## MoCl3 (space group R-3c)
DFT (PBEsol) results
remark: without LO-TO splitting
highest zone-center phonon: 351 cm⁻¹

## Sc$_2$GaAlN$_4$ (space group P3m1)
hybrid DFT (HSE06) results
remark: without LO-TO splitting
highest zone-center phonon: 769 cm⁻¹

## TiPtCuIn (space group F$\bar{4}$3m), on the lattice of TiNiCuIn
PET-OMat-S (machine-learned potential) results
remark: without LO-TO splitting
highest zone-center phonon: 239 cm⁻¹

## Ti$_3$C$_2$N (space group P$\bar{3}$m1), +2.4% uniaxial strain along [1-100], other dimensions held
SevenNet-l3i5 (machine-learned potential) results
remark: without LO-TO splitting
highest zone-center phonon: 653 cm⁻¹